Simulation summary

crystal; system; theory; remark; ΔBE(Zn 2p) relative to the Zn mean in the defect-free film [eV]
amorphous InGaZnO4 (cooled at 3 K/ps); "Zn atom (with a share of the trapped electrons; neighbours O at 1.92, 2.09 and 2.11 Å; nearest metal Ga at 2.44 Å; 1.77 Å from the defect) at an O vacancy (charge 0; the missing O was bonded to 1 Ga and 2 Zn; nearest metals Ga at 1.4 Å, Zn at 1.8 Å, Zn at 1.9 Å, Ga at 2.9 Å and Ga at 3.0 Å)"; r2SCAN ΔSCF; "not checked against measurements; a learned potential made the glass"; 0.05